Computed values

Ba2TiSn2O8 (C2/m), temperature: 300
functional: Boltzmann equation in PET-MAD, on a structure that the potential relaxed and DFT didn't
orientationally averaged κph at T = 300 K from the BTE with MLIP force constants: 4.49 W/(m K)
MLIP-BTE lattice thermal conductivity κL in the best-conducting direction at 300 K: 5.37 W/(m K)
smallest eigenvalue of κ_lat (ML potential, phonon BTE, T = 300 K): 3.36 W/(m K)
MLIP-based Boltzmann-transport lattice thermal conductivity anisotropy (highest/lowest direction) at 300 K: 1.60
direction-averaged LTC in the isotopically pure limit at 300 K (MLP-based phonon BTE): 4.51 W/(m K)
average phonon linewidth-to-frequency ratio at 300 K from the Boltzmann transport equation with a machine-learned interatomic potential: 3.16 %

trigonal ThLaAsO2 (#156), temperature: 300
functional: Boltzmann equation in PET-MAD, on a structure that the potential relaxed and DFT didn't
orientationally averaged κph at T = 300 K from the BTE with MLIP force constants: 6.45 W/(m K)
MLIP-BTE lattice thermal conductivity κL in the best-conducting direction at 300 K: 6.52 W/(m K)
smallest eigenvalue of κ_lat (ML potential, phonon BTE, T = 300 K): 6.32 W/(m K)
MLIP-based Boltzmann-transport lattice thermal conductivity anisotropy (highest/lowest direction) at 300 K: 1.03
direction-averaged LTC in the isotopically pure limit at 300 K (MLP-based phonon BTE): 6.46 W/(m K)
average phonon linewidth-to-frequency ratio at 300 K from the Boltzmann transport equation with a machine-learned interatomic potential: 1.93 %

orthorhombic NbTaCaO4 (#28), temperature: 300
functional: Boltzmann equation in PET-MAD, on a structure that the potential relaxed and DFT didn't
orientationally averaged κph at T = 300 K from the BTE with MLIP force constants: 21.96 W/(m K)
MLIP-BTE lattice thermal conductivity κL in the best-conducting direction at 300 K: 29.63 W/(m K)
smallest eigenvalue of κ_lat (ML potential, phonon BTE, T = 300 K): 8.41 W/(m K)
MLIP-based Boltzmann-transport lattice thermal conductivity anisotropy (highest/lowest direction) at 300 K: 3.52
direction-averaged LTC in the isotopically pure limit at 300 K (MLP-based phonon BTE): 22.17 W/(m K)
average phonon linewidth-to-frequency ratio at 300 K from the Boltzmann transport equation with a machine-learned interatomic potential: 0.62 %

Na2Cd2Te3 (C2/c), temperature: 300
functional: Boltzmann equation in PET-MAD, on a structure that the potential relaxed and DFT didn't
orientationally averaged κph at T = 300 K from the BTE with MLIP force constants: 0.45 W/(m K)
MLIP-BTE lattice thermal conductivity κL in the best-conducting direction at 300 K: 0.53 W/(m K)
smallest eigenvalue of κ_lat (ML potential, phonon BTE, T = 300 K): 0.34 W/(m K)
MLIP-based Boltzmann-transport lattice thermal conductivity anisotropy (highest/lowest direction) at 300 K: 1.55
direction-averaged LTC in the isotopically pure limit at 300 K (MLP-based phonon BTE): 0.45 W/(m K)
average phonon linewidth-to-frequency ratio at 300 K from the Boltzmann transport equation with a machine-learned interatomic potential: 7.90 %